Simulation summary

La3CuSiS7 [P63], v_La center, at the allowed chemical potentials that minimize its formation energy | r2SCAN with HSE06 band edges (remark: further charges may be stable) | defect formation energy at the valence band maximum (q = +3) 2.07 eV | defect formation energy at the valence band maximum (q = +1) 2.03 eV | defect formation energy at the valence band maximum (q = -1) 3.90 eV | defect formation energy at the valence band maximum (q = -2) 4.17 eV | defect formation energy at the valence band maximum (q = -3) 5.58 eV